Computed values

[BLYP] Mg3Sb2O8 (space group R-3m) (remark: doubtful): hole mass (harmonic mean over directions) = 0.938 m_e
[r2SCAN] monoclinic LiAgIn2Se2S2 (space group C2, No. 5): hole mass (harmonic mean over directions) = 0.476 m_e, highest zone-centre vibration of the computed cell = 348.5 cm⁻¹, energy of mixing from LiAgIn2S4 and LiAgIn2Se4 in the I-4 structure = 2.767 meV/atom
[optB86b-vdW] monoclinic Rb2H2Te (space group C2/c, No. 15) (remark: doubtful): hole mass (harmonic mean over directions) = 3.110 m_e
[r2SCAN] rhombohedral Sc3In3YN7 (space group R3m, No. 160): hole mass (harmonic mean over directions) = 0.458 m_e
[r2SCAN] trigonal TiSi5C6 (space group P3m1, No. 156): hole mass (harmonic mean over directions) = 0.841 m_e, shear modulus (Hill average) = 123.6 GPa, Young's modulus (Hill average) = 310.8 GPa, elastic constant C11 = 458.8 GPa, elastic constant C12 = 106.5 GPa
[r2SCAN] cubic KLiSeO4 (space group F-43m, No. 216) (remark: doubtful): hole mass (harmonic mean over directions) = 2.296 m_e
[LMBJ] tetragonal Ca2PdH4 (space group I4/mmm, No. 139): hole mass (harmonic mean over directions) = 0.997 m_e
[v2-sregTM] rhombohedral HfZr3Br8 (space group R3m, No. 160): hole mass (harmonic mean over directions) = 0.620 m_e
[HLE17] orthorhombic SnSi3CGe3 (space group Pmm2, No. 25): hole mass (harmonic mean over directions) = 0.115 m_e
[PBEsol] rhombohedral NaAg2ScCl6 (space group R-3, No. 148) (remark: doubtful): hole mass (harmonic mean over directions) = 2.009 m_e
[PBEsol] tetragonal BaPbNb2N2O4 (space group I4mm, No. 107): hole mass (harmonic mean over directions) = 0.600 m_e, highest zone-centre vibration of the computed cell = 901.2 cm⁻¹
[r2SCAN] RbKSb2F8 (space group C2) (remark: doubtful): hole mass (harmonic mean over directions) = 4.752 m_e
[r2SCAN] rhombohedral GaAl6P2As5 (space group R3m, No. 160): hole mass (harmonic mean over directions) = 0.281 m_e
[optB88-vdW] trigonal BaPbBO3Br (space group P3, No. 143): hole mass (harmonic mean over directions) = 2.202 m_e, highest zone-centre vibration of the computed cell = 1193 cm⁻¹
[r2SCAN] monoclinic KZrPO5 (space group C2/c, No. 15) (remark: doubtful): hole mass (harmonic mean over directions) = 0.831 m_e
[LDA] Cs2LiIrCl6 (space group Fm-3m): hole mass (harmonic mean over directions) = 2.287 m_e
[HLE16] PbHgS2 (space group C2/m) (remark: doubtful): hole mass (harmonic mean over directions) = 0.541 m_e
[PBEsol] CsRbLi2ZrSe4 (space group P2): hole mass (harmonic mean over directions) = 0.954 m_e, shear modulus (Hill average) = 10.21 GPa, Young's modulus (Hill average) = 25.43 GPa, Poisson's ratio (Hill average) = 0.246, longitudinal speed of sound in a polycrystal = 2.776 km/s
[HLE17] monoclinic NaPSe3 (space group C2/m, No. 12): hole mass (harmonic mean over directions) = 0.985 m_e
[r2SCAN] rhombohedral KGeP (space group R3m, No. 160): hole mass (harmonic mean over directions) = 0.411 m_e
[AM05] orthorhombic HgZn4Se4Te (space group Imm2, No. 44): hole mass (harmonic mean over directions) = 0.139 m_e
[SCAN+rVV10] orthorhombic P2S3 (space group Pnma, No. 62): hole mass (harmonic mean over directions) = 0.644 m_e
[BEEF-vdW] HgCd3S3Se (space group R3m) (remark: doubtful: the gap is so narrow that the bands may be inverted): hole mass (harmonic mean over directions) = 0.148 m_e
[TASK] MgPtO3 (space group R3c): hole mass (harmonic mean over directions) = 1.656 m_e